Rh [Fm-3m], 2D triangular Rh_15 cluster adsorbed on the (111) facet, unreconstructed, monolayer-high, unfaulted stacking, 6×6 supercell, B-type step edges (triangular microfacets) by GGA-PBEsol → lowering of its energy by relaxation 0.84 eV, mean bond length within the island 2.604 Å, mean height above the clean terrace 2.11 Å